Calculated properties

Within Boltzmann equation in r2SCAN, Na6OTe2 in Fm-3m (temperature: 300, grain: 20) is found to have a mean relative phonon linewidth at 300 K (BTE, r2SCAN) of 33.99 %.
Within Boltzmann equation in r2SCAN+rVV10, HgIn4Te3 in I-42m (temperature: 300) is found to have a mean relative phonon linewidth at 300 K (BTE, r2SCAN) of 6.83 % and a Wigner coherence term as a fraction of the total lattice thermal conductivity at 300 K (r2SCAN, Boltzmann transport) of 26.81 %.
WMo2O6 in P21/c (temperature: 300) was studied in Boltzmann equation in r2SCAN, where its mean relative phonon linewidth at 300 K (BTE, r2SCAN) equals 0.60 % and its Wigner coherence term as a fraction of the total lattice thermal conductivity at 300 K (r2SCAN, Boltzmann transport) equals 1.89 %.
TiMoN2 in P63/mmc (temperature: 300) was studied in Boltzmann equation in r2SCAN, where its mean relative phonon linewidth at 300 K (BTE, r2SCAN) equals 0.60 % and its Wigner coherence term as a fraction of the total lattice thermal conductivity at 300 K (r2SCAN, Boltzmann transport) equals 0.38 %.
rutile TiO2 in P42/mnm was studied in Boltzmann equation in r2SCAN, where its mean relative phonon linewidth at 300 K (BTE, r2SCAN) equals 19.40 %.
CaB2C6 in P6/mmm (temperature: 300) was studied in Boltzmann equation in r2SCAN+rVV10, where its mean relative phonon linewidth at 300 K (BTE, r2SCAN) equals 1.00 % and its Wigner coherence term as a fraction of the total lattice thermal conductivity at 300 K (r2SCAN, Boltzmann transport) equals 1.00 %.
Within Boltzmann equation in r2SCAN+rVV10, InAlSeS2 in Cmc21 (remark: relaxed again to a b axis 8% shorter than its try's) is found to have a mean relative phonon linewidth at 300 K (BTE, r2SCAN) of 1.85 %.
Within Boltzmann equation in r2SCAN, CaInBr3 in Cmcm is found to have a mean relative phonon linewidth at 300 K (BTE, r2SCAN) of 36.70 %.
Zr8O2N3 in R-3m (temperature: 300) was studied in Boltzmann equation in r2SCAN, where its mean relative phonon linewidth at 300 K (BTE, r2SCAN) equals 0.50 % and its Wigner coherence term as a fraction of the total lattice thermal conductivity at 300 K (r2SCAN, Boltzmann transport) equals 1.00 %.
Cs3BP2 in C2/c was studied in Boltzmann equation in r2SCAN, where its mean relative phonon linewidth at 300 K (BTE, r2SCAN) equals 8.75 %.
Mg2HgSe3 in Cc was studied in Boltzmann equation in r2SCAN, where its mean relative phonon linewidth at 300 K (BTE, r2SCAN) equals 2.74 % and its mean phonon thermal conductivity at 300 K calculated with the r2SCAN functional equals 1.35 W/m-K.
Within Boltzmann equation in r2SCAN+rVV10, Si2Se in Cmcm is found to have a mean relative phonon linewidth at 300 K (BTE, r2SCAN) of 0.63 %.
Ag3SbTe3 in R3c (temperature: 300) was studied in Boltzmann equation in r2SCAN+rVV10, where its mean relative phonon linewidth at 300 K (BTE, r2SCAN) equals 43.60 %.
Within Boltzmann equation in r2SCAN, NaCl-type RbBr is found to have a mean relative phonon linewidth at 300 K (BTE, r2SCAN) of 4.21 %.
Within Boltzmann equation in r2SCAN, Cd2FeSbO6 in P21/c (temperature: 300) is found to have a mean relative phonon linewidth at 300 K (BTE, r2SCAN) of 3.19 % and a Wigner coherence term as a fraction of the total lattice thermal conductivity at 300 K (r2SCAN, Boltzmann transport) of 13.13 %.
Within Boltzmann equation in r2SCAN, CdIn4I6 in P4/mnc is found to have a mean relative phonon linewidth at 300 K (BTE, r2SCAN) of 40.40 %.